- Zr2Al2O7 in non-crystalline form, one He atom, at one cell's bottleneck, in a ring of 2 Al, 2 Zr and 4 O atoms, centred 1.61 Å from the nearest atom of the undisturbed glass, closest contact He to O 2.04 Å: r2SCAN+rVV10 (remark: not checked against measurements; a learned potential made the glass; bonds of the glass change) energy barrier for permeation from the gas phase to the highest saddle point on the most favourable path through the glass 2.09 eV, E_a for diffusion (highest transition state on the easiest route through the glass vs. the most stable site) 1.98 eV, ΔE_ZPE for the barrier to permeation 0.09 eV
- V(110) substrate with a pseudomorphic Pd coating, 2 monolayers: r2SCAN+rVV10 (remark: the slab's magnetism may be an artefact) WF 5.50 eV, shortest bond from the contact layer to a substrate V atom 2.58 Å, mean Bader charge per first-layer atom -0.36 e, abs(μ_spin) per atom (Hirshfeld, top layer) 0.00 μB, surface-layer d-band centre with respect to the Fermi level -1.88 eV
- copper in Fm-3m, #225, free-standing [111] NW (diameter 0.57 nm), 14 atoms per repeat: PBEsol on rescaled r2SCAN geometries (remark: this method missed its lab check on elements' work functions) work function Φ 4.32 eV
- amorphous SiO2 with 4.1 OH per nm², reaction [C4H10O3P]* + Ru(chd)(CO)3 → [C4H10O3P]Ru(chd)(CO)2* + CO (Ru(chd)(CO)3 = tricarbonyl(1,3-cyclohexadiene)ruthenium) at a full inhibitor layer of butylphosphonic acid (bound by BuPO3H2 + OH* → PC4H10O3* + H2O; 3.4 per nm²), 1.45 nm² cell, gas at 10 Pa: transition-state theory on ωB97M-V//r2SCAN+rVV10 (remark: not checked against measurements; from a constrained structure, not a true saddle; one patch of a glass that a learned potential made; the slab has a lower form; with estimated vibrations) log10 of the site-normalized net reaction rate in s⁻¹ at 150 °C, with competing channels neglected -9.4, log10 of the site-normalized net reaction rate in s⁻¹ at 250 °C, with competing channels neglected -7.7, log10 of the site-normalized net reaction rate in s⁻¹ at 350 °C, with competing channels neglected -6.5
- amorphous Nb2O5, reaction Nb-O + H2O → Nb-OH + H-O of one molecule with one Nb-O bond, at one 1.91 Å bond picked as typical, with the attacked Nb bonded to 5 O, and the leaving O to 2 Nb at an angle of 151° to the bond, with the molecule beside it, before it reacts: r2SCAN+rVV10 (remark: a learned potential made the glass; other bonds change too) Bader charge on Nb at the site of attack 2.72 e, Bader charge on the leaving O atom -1.18 e, net Bader charge on the reacting molecule's O -1.32 e, Bader charge q(H) of the transferred atom 0.66 e
- isolated neutral Ba–Ta atom pair, lowest electronic state found, relative to the separate atoms: scalar-relativistic ωB97M-V (remark: not checked against measurements) pair interaction energy at an interatomic distance of 0.4 Å 8600.7 eV, pair interaction energy at an interatomic distance of 0.45 Å 5941.8 eV, pair interaction energy at an interatomic distance of 0.5 Å 4249.9 eV, pair interaction energy at an interatomic distance of 0.6 Å 2329.4 eV, pair interaction energy at an interatomic distance of 0.7 Å 1335.1 eV, pair interaction energy at an interatomic distance of 0.8 Å 793.4 eV
- InMe3 adsorbed on amorphous Si3N4 with 4.3 NH2 and 4.3 NH per nm², coverage 0.86 per nm², intact: r2SCAN+rVV10 (remark: one small patch, and a learned potential made the glass; the surface is metastable, as it has a lower form; at best metastable, as a reacted form is lower in r2SCAN+rVV10) min. d(In–N), adsorbate In to surface N 2.38 Å, largest change in In-C bond length on adsorption 0.032 Å
- hydroxyl-terminated wurtzite ZnO(0001) with bridging OH at a surface density of 5.6 nm⁻², Hf atom (in Cl3Hf; bonded to 3 Cl, and to 2 O of the surface) of the adsorbed product of the step O-H* + HfCl4 → O-HfCl3* + HCl, coverage 0.92 per nm²: HSE06 ΔSCF on r2SCAN+rVV10 geometries (remark: not checked against measurements; the slab has an unscreened polarization field; the product may have lower forms; less sure for a transition metal in a compound) ΔE_B(Hf 4f7/2) relative to Hf bound to 4 Cl in HfCl4(g) -4.97 eV